First-principles data

DD-RSH-CAM run on ordered In0.25Al0.75As [P-43m, no. 215], gold-for-aluminum substitution, ordered phase of the alloy finished: nearest-neighbor Au-As distance (charge state +1) = 2.52 Å, off-center distance of the Au dopant, charge state +1 = 0.09 Å, nearest-neighbor Au-As distance (charge state -2) = 2.54 Å, off-center distance of the Au dopant, charge state -2 = 0.03 Å